First-principles data

Task: estimate the r2SCAN+SOC result for Cu1 Ge2 Pd1 Sr1 (No. 119).
Answer: mean density of states in a window of roughly ±0.4 eV centred on E_F 0.430 states/eV per atom

Task: estimate the MVS result for a neutral rhodium vacancy defect (Vac_{Rh}) in Al4 Rh1 Ru3 (No. 139) (simulation box of 40 atoms).
Answer: mean density of states in a window of roughly ±0.4 eV centred on E_F 0.572 states/eV per atom

Task: estimate the r2SCAN meta-GGA result for carbon incorporated on the nitrogen sublattice (C_{N}) (site 2 of 4) in Mo3 N4 Ta2 W1 (No. 99) (1 out of 16).
Answer: mean density of states in a window of roughly ±0.4 eV centred on E_F 0.285 states/eV per atom

Task: estimate the rMS-RPBEl result for Pb substituting for In in MnPd6In (P4/mmm) (1 in 4).
Answer: mean density of states in a window of roughly ±0.4 eV centred on E_F 0.771 states/eV per atom, spin polarization P close to the Fermi level 0.38 %, net magnetic moment of the simulation cell (spin only) 18.42 μ_B and highest spin moment of any atom 4.055 μ_B